DFT results

RPBE on r2SCAN geometries predicts that substitutional Se solute on the Ru site at the (0001) deformation fault (I2) in Ru (ruthenium) (P63/mmc) (remark: not checked against measurements; the reference site may not be converged) has an E_seg at the site nearest the fault plane, negative for binding of -0.688 eV.